Simulation summary

In experiments on unstrained KNbO3 (orthorhombic, Amm2), the density is 4.621 g/cm³ (single crystal). According to DFT-r2SCAN, rhombohedral KNbO3 ((11-20) plane strained biaxially by -2%) has a lattice parameter c of 6.845 Å, a density of 4.715 g/cm^3, a mean NN distance of 2.062 Å, a shortest O nearest-neighbour distance of 1.884 Å, a first-shell O bond distance (max.) of 2.133 Å and an out-of-plane strain normal to (11-20) of 1.452 %.
According to DFT-HSE06, ordered In0.25Al0.75As (I-42m) (remark: doubtful: two programs disagree under PBEsol) has a lattice parameter c of 11.55 Å.
At the DFT-r2SCAN level, KAgCu2Br4 (I222) (remark: doubtful: two programs disagree under PBEsol) shows a lattice parameter c of 8.190 Å.
According to DFT-r2SCAN, ZrTiAg (I4mm) (+2% uniaxial strain along [100]) has a lattice parameter c of 11.62 Å, a density of 7.093 g/cm^3, a mean NN distance of 2.868 Å, a shortest Ti nearest-neighbour distance of 2.822 Å, a first-shell Ti bond distance (max.) of 3.187 Å and an average strain perpendicular to the loading direction of -0.669 %.